DFT results

Task: estimate the r2SCAN+U, Reuss's bound at 300 K result for LaNiO4 in P-1.
Answer: r2SCAN+U Reuss bulk modulus BR at 300 K 103.8 GPa